Simulation summary

1. RbCaSb (P4/nmm): HSE06 computed minimum direct band gap 2.39 eV
2. magnesium metavanadate (#12): PBE0 computed minimum direct band gap 5.24 eV, density 3.10 g/cc
3. RbCdBr3 (Pnma): HSE06 computed minimum direct band gap 4.21 eV
4. CdSbBO5 (#15): HSE06 computed minimum direct band gap 3.93 eV
5. BaSbF5 (#57): HSE06 computed minimum direct band gap 6.25 eV, computed band-gap energy (incl. SOC) 6.08 eV
6. BiBO3 (P21/c): HSE06 computed minimum direct band gap 4.43 eV
7. Si2O3Cl2 (#150): BEEF-vdW computed minimum direct band gap 5.55 eV
8. TlSbF8 (#65): HSE06 computed minimum direct band gap 5.23 eV
9. TiLi5N3 (#12): HSE06 computed minimum direct band gap 2.74 eV
10. Er2CdS4 (Fd-3m): HSE06 (remark: 4f levels left out) computed minimum direct band gap 2.01 eV; vs lab value: band gap 1.8 eV (spinel)
11. cesium dithionate (#186): HSE06 computed minimum direct band gap 6.96 eV
12. NaSb(BO3)2 (R-3): HSE06 computed minimum direct band gap 5.94 eV
13. NbS2Cl2 (#12): HSE06+D3 computed minimum direct band gap 2.40 eV, density 3.67 g/cc, formation energy ΔEcp relative to the most competing phases -65 meV atom⁻¹; vs lab value: density 3.45 g/cm³ (monoclinic, X-ray density)
14. Sr2TeCl2 (P-3m1): r2SCAN+rVV10 computed minimum direct band gap 3.68 eV
15. Na3TcO5 (P4/nmm): HSE06 computed minimum direct band gap 2.94 eV
16. gadolinium molybdate (#32): r2SCAN computed minimum direct band gap 4.04 eV
17. zirconium nitride fluoride (#129): HSE06 computed minimum direct band gap 3.89 eV
18. sodium iodate (#62): HSE06 computed minimum direct band gap 5.31 eV
19. Na2TaNbO6 (R3): HSE06 computed minimum direct band gap 4.25 eV
20. VLaCa2O6 (#36): HSE06 computed minimum direct band gap 4.16 eV
21. thallium(III) chloride (#58): HSE06 computed minimum direct band gap 2.46 eV
22. rubidium tin bromide (#33): HSE06 computed minimum direct band gap 1.70 eV
23. silver tetraiodozincate (#227): HSE06 computed minimum direct band gap 2.19 eV
24. TiPb3O6 (#107): HSE06 computed minimum direct band gap 2.60 eV